Calculated properties

Q: What does r2SCAN meta-GGA give for NiZnSi [#129]?
A: The interband part of Im ε(ω) at a photon energy of 0.5 eV is 39, the interband part of Im ε(ω) at a photon energy of 0.75 eV is 32, the interband part of Im ε(ω) at a photon energy of 1 eV is 25, the interband part of Im ε(ω) at a photon energy of 1.25 eV is 15, the interband part of Im ε(ω) at a photon energy of 1.5 eV is 12 and the interband part of Im ε(ω) at a photon energy of 2 eV is 11.

Q: What does r2SCAN meta-GGA give for LaAu$_2$Si$_2$ [#139]?
A: The interband part of Im ε(ω) at a photon energy of 3 eV is 16 and the interband part of Im ε(ω) at a photon energy of 5 eV is 7.2.

Q: What does r2SCAN meta-GGA give for Hf3As [C2/c]?
A: The interband part of Im ε(ω) at a photon energy of 3 eV is 14 and the interband part of Im ε(ω) at a photon energy of 5 eV is 9.0.

Q: What does r2SCAN+rVV10 give for BaCu$_3$Te$_3$ [#176]?
A: The interband part of Im ε(ω) at a photon energy of 0.5 eV is 14, the interband part of Im ε(ω) at a photon energy of 0.75 eV is 12, the interband part of Im ε(ω) at a photon energy of 1 eV is 5.5, the interband part of Im ε(ω) at a photon energy of 1.25 eV is 3.2, the interband part of Im ε(ω) at a photon energy of 1.5 eV is 2.4 and the interband part of Im ε(ω) at a photon energy of 2 eV is 1.0.

Q: What does r2SCAN meta-GGA give for HoNiSn [#189]?
A: The interband part of Im ε(ω) at a photon energy of 0.5 eV is 13, the interband part of Im ε(ω) at a photon energy of 0.75 eV is 8.6, the interband part of Im ε(ω) at a photon energy of 1 eV is 22, the interband part of Im ε(ω) at a photon energy of 1.25 eV is 41, the interband part of Im ε(ω) at a photon energy of 1.5 eV is 36 and the interband part of Im ε(ω) at a photon energy of 2 eV is 23.

Q: What does r2SCAN meta-GGA give for VRu$_3$Ga$_2$ [#123]?
A: The interband part of Im ε(ω) at a photon energy of 3 eV is 24 and the interband part of Im ε(ω) at a photon energy of 5 eV is 9.1.

Task: estimate the r2SCAN meta-GGA result for AgZn$_4$Ga [#216].
Answer: interband part of Im ε(ω) at a photon energy of 0.5 eV 120, interband part of Im ε(ω) at a photon energy of 0.75 eV 147, interband part of Im ε(ω) at a photon energy of 1 eV 113, interband part of Im ε(ω) at a photon energy of 1.25 eV 55, interband part of Im ε(ω) at a photon energy of 1.5 eV 35 and interband part of Im ε(ω) at a photon energy of 2 eV 32

Q: What does r2SCAN meta-GGA give for Ba$_2$AlGe$_3$ [#69]?
A: The interband part of Im ε(ω) at a photon energy of 3 eV is 10 and the interband part of Im ε(ω) at a photon energy of 5 eV is 6.6.